Relaxed structures from a DFT study of Zn on Ga's site at the Ga core of the perfect 60° dislocation in GaAs (F-43m)

They can include metastable forms and reference structures, such as a clean host or a free molecule. Learned potentials proposed many of the starting structures, and made any amorphous part.

The defect in the dipole's cell (As288Ga287Zn, charge -1), relaxed in r2SCAN:
576
Lattice="18.9511 -19.7375 -0.8986 22.6495 19.7375 0.508 0 0 16.0337" pbc="T T T"
As 24.826 -0.431 -0.226
As 23.015 -3.708 0.013
Ga 18.336 -2.879 -0.001
Ga 25.321 -2.867 0.016
Ga 23.179 -6.171 0.142
As 16.101 -3.753 0.086
As 20.646 -16.86 0.21
Ga 23.024 -16.025 0.207
As 23.189 -13.558 0.237
As 25.607 -10.273 0.231
Ga 20.924 -9.454 0.223
As 20.873 -6.993 0.164
As 27.959 -6.917 0.207
Ga 16.268 -6.193 0.224
As 30.339 -3.429 0.189
Ga 16.109 -16.04 0.269
As 16.271 -13.584 0.328
Ga 25.553 -12.764 0.252
Ga 18.573 -12.745 0.267
As 18.621 -10.287 0.268
Ga 27.953 -9.436 0.271
Ga 30.301 -5.982 0.272
Ga 14.068 -9.478 0.387
As 14.014 -7.055 0.391
Ga 11.644 -3.018 0.418
As 11.138 -0.642 0.385
As 11.791 -10.285 0.513
Ga 32.884 -2.717 0.494
Ga 9.475 -6.37 0.622
As 7.162 -7.049 0.727
As 9.471 -3.987 0.746
As 40.425 -0.435 0.664
As 33.491 -0.301 0.742
Ga 35.902 0.455 0.695
As 36.448 2.875 0.84
Ga 5.17 -2.856 0.877
Ga 1.196 0.442 1.048
Zn 32.158 3.968 0.994
Ga 34.412 7.044 0.965
As 5.709 -0.439 1.074
Ga 8.134 0.331 1.069
As 8.823 2.745 1.139
As 32.131 6.333 1.063
As 29.93 3.126 1.154
Ga 27.576 7.067 1.241
Ga 29.82 10.279 1.166
Ga 11.357 3.451 1.265
As 11.315 6.004 1.251
Ga 13.651 6.926 1.327
As 13.658 9.448 1.276
As 27.527 9.491 1.259
Ga 16.003 10.274 1.349
Ga 25.334 13.587 1.341
Ga 25.45 3.739 1.415
As 18.406 6.152 1.409
As 25.32 6.186 1.355
Ga 20.714 6.981 1.405
As 20.672 9.443 1.378
Ga 22.978 10.279 1.353
As 23.029 12.737 1.381
As 16.065 12.761 1.355
Ga 18.425 13.56 1.398
As 25.503 16.04 1.421
As 14.446 -0.543 1.545
As 16.252 2.835 1.463
As 23.211 2.861 1.506
Ga 18.555 3.686 1.493
As 18.621 16.023 1.458
Ga 20.995 16.866 1.466
Ga 16.675 0.386 1.669
Ga 23.622 0.422 1.734
As 21.364 -0.44 1.751
As 28.279 -0.359 1.777
As 19.519 -3.717 2.025
Ga 21.795 -2.881 1.987
As 26.603 -3.658 2.063
Ga 14.932 -2.929 2.073
Ga 28.947 -2.764 2.12
Ga 30.263 0.931 2.063
Ga 19.534 -16.024 2.222
Ga 22.036 -12.735 2.242
As 22.091 -10.269 2.23
Ga 24.421 -9.453 2.225
As 17.42 -7.015 2.228
As 24.387 -6.978 2.162
Ga 19.697 -6.172 2.16
Ga 26.714 -6.135 2.186
As 17.199 -16.882 2.258
As 19.708 -13.565 2.263
Ga 15.167 -12.737 2.346
As 29.119 -10.315 2.294
Ga 17.479 -9.463 2.277
As 31.477 -6.883 2.308
As 15.198 -10.299 2.375
Ga 12.869 -6.265 2.413
As 12.75 -3.851 2.401
Ga 10.637 -9.523 2.537
Ga 33.856 -6.116 2.454
As 34.016 -3.633 2.504
As 10.614 -7.123 2.6
Ga 36.451 -2.856 2.57
As 36.967 -0.427 2.685
Ga 39.348 0.423 2.677
Ga 6.076 -6.208 2.755
Ga 8.461 -3.095 2.792
Ga 32.566 0.757 2.8
As 6.158 -3.775 2.856
Ga 35.433 3.772 2.875
As 35.532 6.203 2.938
As 2.27 -0.414 3.046
As 33.155 3.095 2.971
As 9.049 -0.727 3.095
Ga 4.648 0.437 3.077
As 5.206 2.865 3.107
Ga 7.653 3.621 3.138
Ga 28.767 3.892 3.141
Ga 31.015 7.115 3.061
As 7.76 6.114 3.162
As 28.731 6.306 3.227
Ga 10.139 6.892 3.234
As 30.963 9.519 3.152
As 12.667 2.706 3.308
As 24.116 9.454 3.349
Ga 12.488 10.324 3.259
Ga 26.4 10.303 3.278
As 26.427 12.74 3.329
Ga 13.145 0.234 3.427
As 26.596 2.916 3.431
Ga 14.988 3.637 3.424
As 14.879 6.124 3.355
As 21.885 6.159 3.414
Ga 17.208 6.967 3.399
Ga 24.167 7.003 3.362
As 17.181 9.444 3.362
Ga 19.511 10.264 3.381
As 19.573 12.729 3.399
Ga 21.903 13.564 3.395
Ga 24.432 16.889 3.44
As 19.766 2.858 3.522
Ga 22.041 3.702 3.494
As 22.097 16.022 3.46
As 17.899 -0.446 3.721
Ga 20.159 0.411 3.714
Ga 27.047 0.501 3.722
As 24.825 -0.432 3.782
As 23.015 -3.708 4.021
Ga 18.335 -2.881 4.007
Ga 25.321 -2.867 4.022
As 16.1 -3.755 4.095
As 20.647 -16.859 4.218
Ga 23.025 -16.025 4.215
As 23.19 -13.558 4.245
As 25.607 -10.273 4.24
Ga 20.925 -9.454 4.232
As 20.873 -6.993 4.172
As 27.958 -6.918 4.215
Ga 16.266 -6.197 4.232
Ga 23.179 -6.171 4.15
As 30.338 -3.432 4.196
Ga 16.125 -16.038 4.28
As 16.274 -13.583 4.335
Ga 25.553 -12.765 4.261
Ga 18.576 -12.743 4.275
As 18.622 -10.287 4.276
Ga 27.953 -9.436 4.279
Ga 30.301 -5.985 4.281
Ga 14.065 -9.485 4.394
As 14.011 -7.06 4.399
Ga 11.644 -3.018 4.426
As 11.138 -0.642 4.395
As 11.783 -10.294 4.519
Ga 32.883 -2.733 4.505
Ga 9.474 -6.37 4.631
As 7.161 -7.047 4.737
As 40.427 -0.436 4.671
As 33.502 -0.321 4.745
Ga 35.909 0.449 4.702
As 9.47 -3.987 4.755
As 36.47 2.869 4.849
Ga 5.17 -2.856 4.885
Ga 32.158 3.955 4.999
Ga 34.438 7.034 4.963
As 5.709 -0.439 5.082
Ga 8.135 0.331 5.077
Ga 1.197 0.442 5.056
As 8.823 2.745 5.147
As 32.126 6.351 5.061
As 29.904 3.123 5.15
Ga 27.572 7.07 5.24
Ga 29.816 10.283 5.173
Ga 11.357 3.451 5.274
As 11.315 6.004 5.259
Ga 13.651 6.925 5.335
As 13.658 9.447 5.284
As 27.525 9.493 5.267
Ga 25.333 13.587 5.349
Ga 25.446 3.741 5.423
As 18.406 6.152 5.417
As 25.318 6.187 5.363
Ga 20.714 6.981 5.413
As 20.671 9.442 5.386
Ga 16.003 10.273 5.357
Ga 22.977 10.279 5.36
As 23.029 12.736 5.389
As 16.065 12.76 5.362
Ga 18.426 13.558 5.406
As 25.503 16.04 5.429
As 16.252 2.835 5.471
As 23.209 2.861 5.517
Ga 18.555 3.686 5.501
As 18.622 16.022 5.466
Ga 20.996 16.865 5.474
As 14.445 -0.544 5.553
Ga 16.674 0.386 5.677
Ga 23.622 0.422 5.742
As 21.364 -0.44 5.76
As 28.278 -0.352 5.783
As 19.519 -3.717 6.034
Ga 21.794 -2.881 5.995
As 26.606 -3.653 6.071
Ga 14.932 -2.931 6.081
Ga 28.952 -2.762 6.128
Ga 30.272 0.919 6.065
Ga 19.541 -16.024 6.232
As 22.093 -10.268 6.238
Ga 24.422 -9.452 6.234
As 17.42 -7.015 6.237
As 24.389 -6.976 6.17
Ga 19.697 -6.172 6.168
Ga 26.716 -6.132 6.195
As 17.209 -16.884 6.269
As 19.71 -13.564 6.272
Ga 22.039 -12.734 6.25
As 29.119 -10.316 6.303
Ga 17.48 -9.463 6.285
As 31.477 -6.885 6.316
Ga 15.177 -12.734 6.354
As 15.197 -10.298 6.384
Ga 12.869 -6.267 6.421
As 12.749 -3.853 6.409
Ga 10.639 -9.525 6.546
Ga 33.857 -6.122 6.464
As 34.019 -3.641 6.514
As 10.613 -7.125 6.607
Ga 36.454 -2.861 6.578
As 36.972 -0.432 6.692
Ga 39.353 0.421 6.685
Ga 6.074 -6.206 6.764
Ga 8.46 -3.095 6.801
Ga 32.573 0.73 6.789
As 6.157 -3.774 6.865
Ga 35.462 3.784 6.869
As 35.537 6.209 6.95
As 33.17 3.086 6.991
As 9.047 -0.727 7.104
As 2.271 -0.414 7.054
Ga 4.649 0.438 7.085
As 5.207 2.865 7.115
Ga 7.654 3.621 7.146
Ga 31.003 7.11 7.089
Ga 28.767 3.905 7.172
As 7.76 6.114 7.171
As 28.72 6.313 7.236
Ga 10.139 6.892 7.242
As 30.964 9.514 7.154
As 12.667 2.705 7.316
Ga 12.488 10.323 7.267
Ga 26.397 10.303 7.287
As 26.426 12.741 7.338
Ga 13.145 0.234 7.435
As 26.6 2.917 7.434
Ga 14.987 3.636 7.432
As 14.878 6.123 7.363
As 21.885 6.159 7.422
Ga 17.207 6.966 7.407
Ga 24.166 7.005 7.37
As 17.181 9.443 7.37
As 24.115 9.455 7.358
Ga 19.511 10.263 7.39
As 19.573 12.728 7.407
Ga 21.902 13.564 7.403
Ga 24.433 16.89 7.449
As 19.764 2.858 7.531
Ga 22.039 3.703 7.504
As 22.098 16.022 7.468
As 17.899 -0.446 7.729
Ga 20.159 0.411 7.723
Ga 27.049 0.501 7.735
As 24.826 -0.43 7.791
As 23.016 -3.707 8.03
Ga 18.335 -2.881 8.016
Ga 25.323 -2.866 8.031
As 16.1 -3.756 8.103
As 20.652 -16.86 8.227
Ga 23.029 -16.025 8.224
As 25.608 -10.273 8.248
Ga 20.926 -9.453 8.24
As 20.874 -6.992 8.181
As 27.959 -6.917 8.224
Ga 16.266 -6.197 8.241
Ga 23.18 -6.17 8.159
As 30.339 -3.431 8.205
Ga 16.126 -16.038 8.285
As 16.275 -13.583 8.344
As 23.191 -13.557 8.254
Ga 25.554 -12.764 8.269
Ga 18.578 -12.743 8.283
As 18.623 -10.286 8.285
Ga 27.954 -9.436 8.288
Ga 30.302 -5.986 8.289
Ga 14.067 -9.484 8.404
As 14.011 -7.061 8.408
Ga 11.644 -3.02 8.434
As 11.138 -0.644 8.402
As 11.783 -10.292 8.529
Ga 32.884 -2.735 8.51
Ga 9.474 -6.372 8.639
As 7.161 -7.051 8.743
As 40.43 -0.437 8.68
Ga 35.917 0.445 8.708
As 9.47 -3.988 8.762
As 33.506 -0.317 8.75
Ga 5.169 -2.854 8.894
As 36.465 2.868 8.853
Ga 32.142 3.968 9.021
Ga 34.444 7.037 8.978
As 5.708 -0.438 9.091
Ga 8.134 0.332 9.086
Ga 1.199 0.442 9.065
As 32.129 6.358 9.078
As 8.823 2.745 9.156
As 29.901 3.118 9.166
Ga 29.817 10.277 9.182
Ga 11.357 3.451 9.282
As 11.315 6.003 9.267
Ga 13.651 6.925 9.344
Ga 27.568 7.073 9.259
As 13.658 9.446 9.293
As 27.523 9.495 9.276
Ga 25.45 3.742 9.433
As 18.406 6.152 9.425
As 25.317 6.188 9.372
Ga 20.713 6.981 9.422
As 20.67 9.443 9.394
Ga 16.004 10.27 9.366
Ga 22.976 10.279 9.369
As 23.028 12.737 9.398
As 16.066 12.756 9.372
Ga 18.426 13.556 9.414
Ga 25.333 13.588 9.358
As 25.503 16.041 9.438
As 16.251 2.835 9.48
As 23.212 2.861 9.523
Ga 18.553 3.686 9.509
As 18.624 16.019 9.475
Ga 20.998 16.864 9.483
As 14.445 -0.544 9.562
Ga 16.674 0.386 9.685
As 21.365 -0.439 9.768
As 28.278 -0.351 9.795
Ga 23.623 0.423 9.752
As 19.52 -3.717 10.042
Ga 21.795 -2.88 10.004
As 26.606 -3.652 10.081
Ga 14.931 -2.931 10.09
Ga 28.953 -2.763 10.139
Ga 30.275 0.912 10.083
Ga 19.541 -16.023 10.238
As 22.093 -10.268 10.247
Ga 24.423 -9.451 10.242
As 17.42 -7.015 10.246
As 24.389 -6.975 10.179
Ga 19.697 -6.172 10.177
Ga 26.717 -6.132 10.203
As 17.209 -16.884 10.274
As 19.711 -13.564 10.28
Ga 22.039 -12.734 10.258
As 29.119 -10.316 10.311
Ga 17.48 -9.463 10.294
As 31.477 -6.884 10.325
Ga 15.177 -12.734 10.364
As 15.197 -10.298 10.394
Ga 12.869 -6.267 10.431
As 12.749 -3.853 10.417
Ga 33.857 -6.122 10.47
As 34.019 -3.641 10.519
Ga 10.639 -9.526 10.559
As 10.613 -7.125 10.616
Ga 36.455 -2.861 10.585
As 36.974 -0.433 10.701
Ga 39.355 0.421 10.693
Ga 6.074 -6.206 10.771
Ga 8.46 -3.095 10.809
Ga 32.579 0.732 10.799
As 6.157 -3.774 10.872
Ga 35.465 3.785 10.878
As 33.173 3.087 10.989
As 35.537 6.209 10.964
As 9.048 -0.727 11.112
As 2.271 -0.414 11.064
Ga 4.649 0.438 11.094
As 5.207 2.865 11.125
Ga 31.003 7.11 11.114
Ga 7.654 3.621 11.155
Ga 28.768 3.904 11.197
As 7.761 6.114 11.179
As 28.72 6.312 11.247
As 30.964 9.514 11.164
As 12.667 2.706 11.325
Ga 10.139 6.892 11.251
Ga 12.488 10.323 11.276
Ga 26.397 10.303 11.298
As 26.426 12.741 11.346
Ga 13.146 0.234 11.444
As 26.6 2.916 11.444
Ga 14.987 3.637 11.441
As 14.879 6.123 11.372
As 21.884 6.159 11.431
Ga 17.208 6.966 11.416
Ga 24.166 7.005 11.381
As 17.181 9.443 11.38
As 24.114 9.455 11.366
Ga 19.511 10.263 11.399
As 19.573 12.728 11.416
Ga 21.902 13.564 11.413
As 19.764 2.858 11.538
Ga 22.039 3.703 11.511
As 22.098 16.022 11.478
Ga 24.432 16.89 11.458
As 17.899 -0.446 11.737
Ga 20.159 0.411 11.731
As 24.827 -0.429 11.8
Ga 27.051 0.501 11.751
As 23.017 -3.707 12.038
Ga 18.335 -2.88 12.024
Ga 25.323 -2.866 12.041
As 16.1 -3.755 12.112
As 20.647 -16.859 12.237
Ga 23.026 -16.025 12.233
Ga 20.925 -9.453 12.248
As 20.874 -6.992 12.189
As 27.959 -6.917 12.232
Ga 16.266 -6.196 12.25
Ga 23.18 -6.17 12.167
As 30.339 -3.43 12.215
Ga 16.127 -16.038 12.289
As 23.19 -13.557 12.262
Ga 25.553 -12.764 12.278
Ga 18.576 -12.743 12.292
As 18.623 -10.286 12.293
As 25.607 -10.273 12.257
Ga 27.953 -9.436 12.296
Ga 30.301 -5.984 12.298
As 16.275 -13.583 12.355
Ga 14.065 -9.485 12.414
As 14.011 -7.06 12.417
Ga 11.644 -3.018 12.443
As 11.138 -0.643 12.41
As 11.783 -10.294 12.54
Ga 32.885 -2.734 12.515
Ga 9.474 -6.37 12.648
As 7.16 -7.046 12.75
As 40.426 -0.435 12.69
Ga 35.916 0.448 12.715
As 9.47 -3.987 12.77
As 33.507 -0.323 12.755
Ga 5.17 -2.856 12.902
As 36.473 2.868 12.857
Ga 32.159 3.955 13.042
Ga 34.439 7.034 12.996
As 5.709 -0.439 13.1
Ga 8.134 0.331 13.094
Ga 1.197 0.442 13.074
As 32.128 6.351 13.095
As 8.823 2.745 13.165
As 29.908 3.116 13.179
Ga 29.816 10.283 13.19
Ga 11.357 3.451 13.291
As 11.315 6.004 13.276
Ga 27.572 7.069 13.277
As 13.658 9.447 13.301
As 27.524 9.492 13.285
Ga 25.445 3.741 13.442
As 18.406 6.152 13.434
As 25.317 6.187 13.381
Ga 13.652 6.925 13.353
Ga 20.714 6.981 13.431
As 20.671 9.443 13.403
Ga 16.004 10.273 13.375
Ga 22.977 10.279 13.379
As 23.029 12.737 13.407
As 16.065 12.76 13.381
Ga 18.426 13.558 13.423
Ga 25.333 13.587 13.367
As 25.503 16.04 13.446
As 16.252 2.835 13.488
As 23.208 2.861 13.529
Ga 18.555 3.686 13.518
As 18.622 16.022 13.484
Ga 20.996 16.865 13.492
As 14.446 -0.543 13.57
Ga 16.675 0.386 13.694
As 21.365 -0.44 13.776
As 28.282 -0.347 13.807
Ga 23.622 0.422 13.761
Ga 21.795 -2.881 14.012
As 19.52 -3.717 14.051
As 26.606 -3.652 14.089
Ga 14.932 -2.929 14.098
Ga 28.951 -2.759 14.148
Ga 30.287 0.912 14.104
Ga 19.534 -16.024 14.249
As 24.389 -6.975 14.187
Ga 19.697 -6.172 14.185
Ga 26.716 -6.132 14.212
As 17.199 -16.882 14.286
As 19.708 -13.565 14.289
Ga 22.037 -12.734 14.267
As 22.092 -10.268 14.255
As 29.119 -10.315 14.32
Ga 17.479 -9.463 14.302
Ga 24.422 -9.452 14.251
As 17.42 -7.015 14.254
As 31.477 -6.883 14.333
Ga 15.167 -12.736 14.373
As 15.198 -10.299 14.402
Ga 12.869 -6.265 14.439
As 12.75 -3.851 14.426
Ga 33.856 -6.116 14.48
As 34.016 -3.633 14.531
Ga 10.637 -9.524 14.569
As 10.614 -7.123 14.624
Ga 36.452 -2.856 14.594
As 36.966 -0.427 14.714
Ga 39.348 0.423 14.703
Ga 6.075 -6.208 14.781
Ga 8.461 -3.095 14.818
Ga 32.603 0.757 14.796
As 6.158 -3.775 14.881
Ga 35.444 3.774 14.874
As 33.169 3.092 15.01
As 35.532 6.203 14.978
As 9.048 -0.727 15.121
As 2.27 -0.414 15.072
Ga 4.648 0.437 15.102
As 5.206 2.865 15.133
Ga 31.014 7.116 15.142
Ga 7.653 3.621 15.163
Ga 28.771 3.886 15.223
As 7.76 6.114 15.188
As 30.962 9.521 15.167
As 12.668 2.706 15.334
As 28.729 6.302 15.256
Ga 10.139 6.892 15.259
Ga 12.488 10.324 15.284
Ga 26.4 10.303 15.306
As 26.593 2.914 15.447
Ga 14.988 3.637 15.449
As 14.879 6.124 15.381
As 21.885 6.159 15.439
Ga 17.208 6.967 15.424
Ga 24.167 7.004 15.39
As 17.181 9.444 15.388
As 24.116 9.454 15.375
Ga 19.511 10.264 15.407
As 19.573 12.729 15.425
As 26.427 12.74 15.354
Ga 21.903 13.564 15.421
Ga 13.146 0.235 15.452
As 19.766 2.858 15.547
Ga 22.041 3.703 15.52
As 22.097 16.023 15.486
Ga 24.432 16.89 15.466
As 17.899 -0.445 15.746
Ga 20.16 0.411 15.739
Ga 27.049 0.501 15.759
